Q: What does r²SCAN give for asymmetric CSL boundary of fcc Cu with an C interstitial, Σ75, 52.2°, (3 -4 0)/(2 -11 10) (site 2 of 70, sorted from most to least stable with an ML potential, 1.04 solute atoms nm⁻²) (remark: not checked against measurements)?
A: The binding energy relative to the solute's most stable bulk Cu site, negative when bound is -0.91 eV.